DFT results

Experiment gives unstrained InP (F-43m) a band gap of 1.35 eV (300 K).
Task: estimate the GW (G0W0@PBE) result for zinc-blende InP (space group F-43m) (-3% biaxial strain in the (001) plane).
Answer: theoretical minimum direct energy gap 0.989 eV

Task: estimate the PBE result for BaCaSn2O6 (space group Amm2).
Answer: theoretical minimum direct energy gap 1.676 eV